We ran PET-OMat-S (machine-learned potential) on AlGa3Sb2As2 [Pmm2] (+3% isotropic strain within the (100) plane) and found that its energy difference ΔE with respect to the unstrained lattice is 15.71 meV/atom and its average in-plane stress (tensile positive) is 3.023 GPa.